{"formula": "indium gallium oxide (amorphous, 3 In per 1 Ga)", "case": "In atom (bonded to 5 O; 3.41 Å from the defect) at an O vacancy (charge +2; the missing O was bonded to 1 In and 2 Ga; nearest metals Ga at 2.1 Å, In at 2.3 Å, Ga at 2.8 Å, In at 3.4 Å and Ga at 3.4 Å)", "xc": "DFT (r2SCAN)", "remark": "such values missed their lab check, which had only other elements; a learned potential made the glass; includes a lasting rearrangement of the glass", "C_Q (e²qQ/h) of ¹¹⁵In [MHz]": -144, "EFG asymmetry parameter η": 0.69}